A freestanding sheet of HfVS2Se2 was studied in PBEsol, where its WF equals 5.5 eV.